Calculated properties

crystal; space group; method; ΔE_f [eV atom⁻¹]
RbRh2VTe6; P-31m; r²SCAN+rVV10; -0.53
Ba2Mn2PdSb4; P4mm; DFT (r2SCAN); -0.79
Mn3Ge2Sb; P-6m2, no. 187; DFT (r2SCAN); -0.03
CsTaO2F2; P4/mmm, no. 123; r²SCAN+rVV10; -3.28